Simulation summary

bare Ta(110), band of the bend of CH bonded to two C and Ru (mixed with the C-C stretch of CH bonded to two C and Ru; the highest in wavenumber of 6 such; 2 modes per cell) at the reacting site after the step RuCp2 → Ru(C5H5)* + C5H5*, 1.2 nm² cell; PBEsol (remark: such values missed their lab check in r2SCAN+rVV10; the product may have lower forms); mean harmonic wavenumber weighted by IR intensity 1403 cm-1
Mo(110) with no preadsorbed species, band of the rock of CH3 bonded to N (the highest in wavenumber of 4 such; one mode per cell) at the reacting site before the step NMe2* + H* → HNMe2 (earlier: HNMe2 dissociates at a bond to H), 1.1 nm² cell; rev-vdW-DF2 (remark: such values missed their lab check in r2SCAN+rVV10); harmonic frequency 1158 cm-1
HfO2 (Pca21), Si on Hf's site next to a vacancy of Hf, charge -4, C1 symmetry, local vibrational mode: the 2nd highest of 3, mainly a stretch of O-Si; RPBE at r2SCAN's lattice (remark: its lab check passed, but had no case like this); harmonic vibrational frequency 846 cm-1
InGaZnO4 (P2/m), Al on Ga's site next to interstitial O, Ga and Zn ordered in rows, charge -2, C1 symmetry, local vibrational mode: the 2nd highest of 3 found about its light atoms; RPBE at r2SCAN's lattice (remark: its lab check passed, but had no case like this; the structure may be metastable in r2SCAN; may lie within the host's longitudinal optical band); harmonic vibrational frequency 710 cm-1